DFT results

Within r2SCAN, tetragonal In$_2$TeSe (P4/mmm) is found to have a lattice constant a of 3.706 Å, a lattice constant c of 7.618 Å, a density of 6.922 g/cm³, a mean distance to the nearest neighbour of 3.198 Å, a shortest distance from In to its first shell of neighbours of 3.155 Å and a longest distance from In to its first shell of neighbours of 3.706 Å.
Within PBE, rhombohedral NiIrRu$_2$Si$_8$ (R3m) (P = 20 GPa) is found to have a lattice constant a of 3.710 Å, a lattice constant c of 40.58 Å, a density of 6.980 g/cm³, a mean distance to the nearest neighbour of 2.337 Å, a shortest distance from Ir to its first shell of neighbours of 2.357 Å and a longest distance from Ir to its first shell of neighbours of 2.471 Å.
trigonal MoNbN$_2$ (P$\bar{3}$m1) was studied in PBE, where its lattice constant a equals 2.896 Å, its lattice constant c equals 5.767 Å, its density equals 8.599 g/cm³, its mean distance to the nearest neighbour equals 2.199 Å, its shortest distance from Mo to its first shell of neighbours equals 2.190 Å and its longest distance from Mo to its first shell of neighbours equals 2.190 Å.
Within PBE+D3(BJ), trigonal SnSeTe (P3m1) (P = 2 GPa) is found to have a lattice constant a of 4.080 Å, a lattice constant c of 5.460 Å, a density of 6.863 g/cm³, a mean distance to the nearest neighbour of 2.872 Å and a mean distance from the Sn site to its 6 nearest neighbours of 2.892 Å.
monoclinic NiFe$_2$Na$_3$O$_6$ (C2/m) was studied in PBE+U, where its lattice constant a equals 5.253 Å, its lattice constant b equals 9.117 Å, its lattice constant c equals 5.693 Å and its β of the conventional cell equals 107.9 °.
Within PBEsol, a sheet of ReNbS2Te2 is found to have a lattice constant a of 3.336 Å, a lattice constant b of 5.775 Å, a mean distance to the nearest neighbour of 2.500 Å, a height between the outermost atoms of 3.449 Å, a shortest distance from S to its first shell of neighbours of 2.397 Å and a longest distance from S to its first shell of neighbours of 2.457 Å.
monoclinic Sb$_4$S$_3$Te$_3$ (C2/m) (ε$_{biax}$ = +2% in the (001) plane) was studied in PBE+D3(BJ), where its lattice constant a equals 20.54 Å, its lattice constant b equals 4.154 Å, its lattice constant c equals 6.814 Å, its density equals 5.543 g/cm³, its mean distance to the nearest neighbour equals 2.771 Å and its shortest distance from Sb to its first shell of neighbours equals 2.583 Å.
tetragonal RhNiAgF$_6$ (P4$_2$nm) was studied in PBE+U, where its lattice constant a equals 5.001 Å and its lattice constant c equals 9.810 Å.
rhombohedral CrNa$_5$F$_8$ (R$\bar{3}$m) was studied in PBE+U, where its lattice constant a equals 6.566 Å and its lattice constant c equals 16.69 Å.
tetragonal MoWO$_6$ (P4cc) was studied in r2SCAN, where its lattice constant a equals 5.198 Å, its lattice constant c equals 8.034 Å, its density equals 5.750 g/cm³ and its mean distance to the nearest neighbour equals 1.812 Å.
Within r2SCAN, ZnSiO3 (Cm) is found to have a lattice constant a of 12.63 Å, a lattice constant b of 2.777 Å, a lattice constant c of 6.024 Å, a density of 4.591 g/cm³, a mean distance to the nearest neighbour of 1.736 Å and a β of the conventional cell of 104.3 °. Measurements on ZnSiO3 (ilmenite, R-3) find a density of 5.253 g/cm³ (X-ray density, powder X-ray diffraction).
Within r2SCAN, orthorhombic In$_2$CuAg (Pmm2) (P = 4 GPa) is found to have a lattice constant a of 3.121 Å, a lattice constant b of 4.329 Å, a lattice constant c of 5.409 Å, a density of 9.112 g/cm³, a mean distance to the nearest neighbour of 2.802 Å and a shortest distance from In to its first shell of neighbours of 2.784 Å.